Simulation summary

We ran HSE06 on a (001) slab of barite-type TlO$_4$Cl (3.7 Å thick film) and found that its EA is 2.47 eV.

When the (010) surface of MgHg4Te5 (R3m) (6.9 Å film) is calculated with PBEsol (remark: doubtful: the cell's symmetry or starting geometry may have kept it from a lower structure), the EA is 4.03 eV.

We ran PBEsol+D3 on a (10$\bar{1}$1) slab of MgZn$_2$N$_2$ (P$\bar{3}$m1) (5.1 Å thick film) and found that its EA is 3.26 eV.

When a (10$\bar{1}$0) slab of PdRhSe$_3$ (R$\bar{3}$) (3.7 Å thick film) is calculated with PBEsol, the EA is 4.78 eV.

We ran r²SCAN on the (001) surface of Ag2TeO3 (P21/c) (7.2 Å film) and found that its EA is 3.18 eV.

When a (010) slab of SrSn$_5$Te$_6$ (C2/m) (20.2 Å thick film) is calculated with HISS, the EA is 4.37 eV.

When the (11-20) surface of AlP3 (R-3m) (10.6 Å film) is calculated with PBEsol, the EA is 4.93 eV.

We ran r²SCAN+D3(BJ) on the (100) surface of NaCuF3 (Pnma) (8.3 Å film) and found that its EA is 5.59 eV.

We ran MS1 on the (001) surface of SrCrO4 (I41/a) (6.1 Å film) and found that its EA is 4.10 eV.

When a (100) slab of LiBaGaP$_2$ (C2/m) (10.8 Å thick film) is calculated with HISS+SOC, the EA is 2.41 eV.

When a 2D sheet of SnPtS$_2$Se$_2$ (Cm) (2L) is calculated with LDA (remark: doubtful), the EA is 4.81 eV.

We ran r²SCAN on a (101) slab of tetragonal thallium monosulfide (I4/mcm) (10.2 Å thick film) and found that its EA is 3.60 eV.

We ran LDA on the (010) surface of SrAgBiSe3 (P21/m) (10.4 Å film) and found that its EA is 4.22 eV.

When a (100) slab of Pb$_2$SnSe$_3$ (Cmmm) (9.1 Å thick film) is calculated with WC, the EA is 3.78 eV.

We ran optPBE-vdW on a 2D sheet of CoTeBr (C2/m) (3L) and found that its EA is 4.66 eV.

When a (001) slab of calcium metagermanate (CaGeO$_3$) (C2/c) (5.4 Å thick film) is calculated with HSE06, the EA is 2.21 eV.